Calculated properties

Crystal & Space group & System & Method & Remark & Result \\
\hline
CoCu$_3$Ni$_2$Sn$_6$ & P3m1, trigonal & - & PBEsol & - & near-Fermi-level density of states (DOS, window half-width ≈ 0.4 eV) 0.490 states/eV per atom \\
Co$_3$NiSi$_6$Ta$_2$ & R3m, rhombohedral & at 6 GPa & MS0 & - & near-Fermi-level density of states (DOS, window half-width ≈ 0.4 eV) 0.333 states/eV per atom \\
orthorhombic TiNiSi & Pnma & - & OFR2 & - & near-Fermi-level density of states (DOS, window half-width ≈ 0.4 eV) 0.521 states/eV per atom \\
NbSi$_2$Ti$_3$ & Cmme, orthorhombic & - & r²SCAN & - & near-Fermi-level density of states (DOS, window half-width ≈ 0.4 eV) 0.573 states/eV per atom; E − E(Fmm2 ordering) 8.155 meV per atom \\
S$_3$Se$_4$TeZn$_8$ & P4/mmm, tetragonal & - & PBEsol & doubtful & near-Fermi-level density of states (DOS, window half-width ≈ 0.4 eV) 0.294 states/eV per atom \\
Al$_6$HfSc$_2$Zr$_3$ & P1, triclinic & - & HSE06 & - & near-Fermi-level density of states (DOS, window half-width ≈ 0.4 eV) 0.568 states/eV per atom \\
Re$_4$S$_5$Se$_2$Te & P3m1, trigonal & - & LDA & - & near-Fermi-level density of states (DOS, window half-width ≈ 0.4 eV) 0.813 states/eV per atom \\
ZrNb2ReS8 & P3m1 & +6.75% shear strain between [1-100] and [11-20] & rev-vdW-DF2 & - & near-Fermi-level density of states (DOS, window half-width ≈ 0.4 eV) 0.560 states/eV per atom; total energy per atom referenced to zero strain 10.00 meV per atom; shearing stress 2.733 GPa \\
Ni$_{12}$Si$_7$Zr$_2$ & P$\bar{3}$, trigonal & -1.2% biaxial strain in the (11-20) plane & r²SCAN & - & near-Fermi-level density of states (DOS, window half-width ≈ 0.4 eV) 0.489 states/eV per atom; total energy per atom referenced to zero strain 3.357 meV per atom; mean in-plane stress σ$_∥$ (positive = tensile) -3.629 GPa \\
CrFe$_6$Ni$_7$ & P4/mmm, tetragonal & at 1.5 GPa & PBEsol & - & near-Fermi-level density of states (DOS, window half-width ≈ 0.4 eV) 0.894 states/eV per atom; spin polarization near E$_F$ -14.90 %; highest spin magnetic moment among all atomic sites 2.457 μB \\
Al$_4$Mn$_8$Ta$_3$Ti & Pm$\bar{3}$m, cubic & - & PBEsol & - & near-Fermi-level density of states (DOS, window half-width ≈ 0.4 eV) 0.747 states/eV per atom; spin polarization near E$_F$ -75.72 %; highest spin magnetic moment among all atomic sites 1.259 μB \\
Al$_2$Fe$_9$Ga & C2/m, monoclinic & Immm order & SOGGA & - & near-Fermi-level density of states (DOS, window half-width ≈ 0.4 eV) 1.008 states/eV per atom; spin polarization near E$_F$ -23.97 %; highest spin magnetic moment among all atomic sites 2.341 μB \\
S$_3$Te$_5$Ti$_4$ & Cm, monoclinic & - & TM & - & near-Fermi-level density of states (DOS, window half-width ≈ 0.4 eV) 0.424 states/eV per atom \\
Pu2C3-type yttrium sesquicarbide & - & at 16 GPa & PBEsol & - & near-Fermi-level density of states (DOS, window half-width ≈ 0.4 eV) 0.350 states/eV per atom \\
PtRuV$_2$ & Cmmm, orthorhombic & - & WC & - & near-Fermi-level density of states (DOS, window half-width ≈ 0.4 eV) 0.838 states/eV per atom \\
Al$_2$GaRh$_6$Zn$_3$ & Cmmm, orthorhombic & - & HSE06 & - & near-Fermi-level density of states (DOS, window half-width ≈ 0.4 eV) 0.222 states/eV per atom \\
Hf$_6$PtSn & R$\bar{3}$, rhombohedral & - & PBEsol & - & near-Fermi-level density of states (DOS, window half-width ≈ 0.4 eV) 0.939 states/eV per atom \\
Ge$_6$SiSn$_7$ & R3m, rhombohedral & - & PBEsol & - & near-Fermi-level density of states (DOS, window half-width ≈ 0.4 eV) 0.100 states/eV per atom \\
NbNi$_4$Ta & P$\bar{3}$m1, trigonal & - & HSE06 & - & near-Fermi-level density of states (DOS, window half-width ≈ 0.4 eV) 0.857 states/eV per atom \\
Ag$_2$P$_4$Pb$_3$Zn$_2$ & P$\bar{3}$m1, trigonal & on the lattice of Ca3Ag2Zn2P4 & v2-sregTM & - & near-Fermi-level density of states (DOS, window half-width ≈ 0.4 eV) 0.133 states/eV per atom \\
IrO$_4$Ru & Pmn2$_1$, orthorhombic & +1.2% biaxial strain in the (001) plane & r²SCAN & doubtful: the average over energy may be far from the value at the Fermi level itself, and can even change the other way & near-Fermi-level density of states (DOS, window half-width ≈ 0.4 eV) 0.475 states/eV per atom \\
CrFe$_4$Pt$_{18}$V & I4/mmm, tetragonal & -2.4% biaxial strain in the (001) plane, other dimensions held & PBEsol & not the ground state & near-Fermi-level density of states (DOS, window half-width ≈ 0.4 eV) 1.079 states/eV per atom; spin polarization near E$_F$ -13.87 %; highest spin magnetic moment among all atomic sites 3.244 μB; total energy per atom referenced to zero strain 32.62 meV per atom; mean in-plane stress σ$_∥$ (positive = tensile) -16.05 GPa \\
Al$_{23}$Cr$_4$ & P6$_3$/mmc, hexagonal & - & r²SCAN & - & near-Fermi-level density of states (DOS, window half-width ≈ 0.4 eV) 0.464 states/eV per atom \\
Cu$_2$PbS$_4$Zn & Ama2, orthorhombic & - & PBEsol & - & near-Fermi-level density of states (DOS, window half-width ≈ 0.4 eV) 0.414 states/eV per atom \\
Ge$_7$Si$_2$Sn$_3$ & Cm, monoclinic & - & PBEsol & - & near-Fermi-level density of states (DOS, window half-width ≈ 0.4 eV) 0.140 states/eV per atom \\
Ag$_2$Au$_7$In$_2$ & C2/m, monoclinic & -0.5% uniaxial strain along [001] & PBEsol & - & near-Fermi-level density of states (DOS, window half-width ≈ 0.4 eV) 0.320 states/eV per atom \\
MnW$_5$ & Cmmm, orthorhombic & no spin & TM & - & near-Fermi-level density of states (DOS, window half-width ≈ 0.4 eV) 0.831 states/eV per atom \\
AlGaNSb & Pmc2$_1$, orthorhombic & - & BEEF-vdW & - & near-Fermi-level density of states (DOS, window half-width ≈ 0.4 eV) 0.198 states/eV per atom \\
CuGePd$_2$ & Pmmn, orthorhombic & - & PBEsol & - & near-Fermi-level density of states (DOS, window half-width ≈ 0.4 eV) 0.420 states/eV per atom \\
La2PtAuGa4Al8 & I4/mmm & - & vdW-DF3-opt1 & - & near-Fermi-level density of states (DOS, window half-width ≈ 0.4 eV) 0.243 states/eV per atom \\
μ-Fe$_7$W$_6$ & - & - & r²SCAN & - & near-Fermi-level density of states (DOS, window half-width ≈ 0.4 eV) 0.844 states/eV per atom; spin polarization near E$_F$ -2.14 %; highest spin magnetic moment among all atomic sites 2.686 μB \\
CoGeHf & Pnma, orthorhombic & +1.5% uniaxial strain along [010], other dimensions held & r²SCAN & - & near-Fermi-level density of states (DOS, window half-width ≈ 0.4 eV) 0.670 states/eV per atom; total energy per atom referenced to zero strain 2.976 meV per atom; uniaxial tensile stress (negative in compression) 4.194 GPa \\